{"compound": "diamond-cubic germanium (001) surface", "system": "H-terminated 4.3 Å slab", "method": "DFT (PBE)", "VBM depth below vacuum [eV]": 5.47}
{"compound": "ordered Ga0.5Al0.5N (11-20) surface", "space_group": "P3m1", "system": "film 9.5 angstroms in thickness", "method": "DFT (PBE)", "electron affinity χ [eV]": 3.58}